{"compound": "gas-phase reaction Ni(CO)4 → Ni(CO)3 + CO", "method": "PBE0-D3(BJ)", "remark": "this method missed its lab check", "bond strength as the dissociation enthalpy at T = 298 K [kJ/mol]": 111.9, "entropy of reaction, ΔS_rxn (T = 298 K, P = 1 bar) [J/(mol K)]": 160}